First-principles data

When Ge,Ce co-doped antipolar orthorhombic Pbca ZrO2 with 6.25% Ge and 6.25% Ce on the cation sites (relaxed lattice parameters and positions (zero stress), one Zr28Ge2Ce2O64 SQS, no configurational averaging) is calculated with r2SCAN+rVV10, the mean net Bader charge of Ge is 2.49 e, the mean net Bader charge of Zr is 2.69 e, the mean net Bader charge of Ce is 2.41 e and the mean net Bader charge of O is -1.33 e.